Task: estimate the r2SCAN+rVV10 result for C15H12N4 in P-1.
Answer: elastic modulus c11 18.4 GPa, elastic modulus c12 8.0 GPa, elastic modulus c13 7.6 GPa, elastic modulus c22 32.2 GPa, elastic modulus c23 14.9 GPa and elastic modulus c33 19.8 GPa

Task: estimate the r²SCAN result for barium actinium plutonium oxide (Ba2AcPuO6) in P21/c.
Answer: magnitude of the spin contribution to the plutonium magnetic moment in the presence of SOC 2.58 μB